Within r²SCAN+rVV10, CsSc11Te8Se8 (R-3m) is found to have a density of 4.44 g/cm3, an energy relative to the most stable decomposition products of 71 meV atom⁻¹, an atomisation energy per atom of 4.83 eV atom⁻¹ and a density of states at the Fermi level of 0.22 per eV per atom.
Within r2SCAN meta-GGA, BaMgPt (P4/nmm) is found to have a density of 7.27 g/cm3, an energy relative to the most stable decomposition products of -20 meV atom⁻¹, an atomisation energy per atom of 3.90 eV atom⁻¹ and a density of states at the Fermi level of 0.28 per eV per atom.
Within r2SCAN meta-GGA, Nb4V2Re2H (niobium vanadium rhenium hydride) (Imm2) (spin polarisation off) is found to have a density of 10.74 g/cm3, an atomisation energy per atom of 5.95 eV atom⁻¹ and a density of states at the Fermi level of 0.571 per eV per atom.
Within r2SCAN meta-GGA, BeGaAsTe (R3m) is found to have a density of 5.14 g/cm3, an energy relative to the most stable decomposition products of 13 meV atom⁻¹ and an atomisation energy per atom of 3.39 eV atom⁻¹.
Zn3GeTe5 (P1) was studied in r²SCAN+rVV10, where its density equals 5.68 g/cm3, its energy relative to the most stable decomposition products equals 31 meV atom⁻¹ and its atomisation energy per atom equals 2.74 eV atom⁻¹.
Ti7O13 (titanium oxide) (C2/m) was studied in r2SCAN meta-GGA, where its density equals 4.04 g/cm3, its energy relative to the most stable decomposition products equals 13 meV atom⁻¹, its atomisation energy per atom equals 6.77 eV atom⁻¹ and its density of states at the Fermi level equals 0.14 per eV per atom. Experimentally, Ti7O13 (triclinic, P-1) has a cohesive energy of 6.5599 eV per atom (0 K).
HoNiSi2 (Cmcm) was studied in r2SCAN meta-GGA, where its density equals 7.31 g/cm3, its energy relative to the most stable decomposition products equals -28 meV atom⁻¹ and its density of states at the Fermi level equals 0.33 per eV per atom.
Within r2SCAN meta-GGA, Mo4GaC3 (molybdenum gallium carbide) (P6_3/mmc) is found to have a density of 8.42 g/cm3, an atomisation energy per atom of 6.01 eV atom⁻¹ and a density of states at the Fermi level of 0.454 per eV per atom.
CaY2HfTe6 (P-31m) was studied in r²SCAN+rVV10, where its density equals 5.79 g/cm3 and its atomisation energy per atom equals 4.73 eV atom⁻¹.
Yb2HfTa2C5 (P2/m) was studied in r2SCAN meta-GGA, where its density equals 12.19 g/cm3, its energy relative to the most stable decomposition products equals 57 meV atom⁻¹, its atomisation energy per atom equals 7.04 eV atom⁻¹ and its density of states at the Fermi level equals 0.59 per eV per atom.
Within r2SCAN meta-GGA, TlBa2IrNb2O9 (R-3m) is found to have a density of 7.56 g/cm3, an energy relative to the most stable decomposition products of 100 meV atom⁻¹ and an atomisation energy per atom of 5.90 eV atom⁻¹.
Ag2Mg2O3 (silver magnesium oxide) (R-3m) was studied in r2SCAN meta-GGA, where its density equals 6.55 g/cm3, its energy relative to the most stable decomposition products equals 65 meV atom⁻¹, its atomisation energy per atom equals 4.22 eV atom⁻¹ and its density of states at the Fermi level equals 0.31 per eV per atom.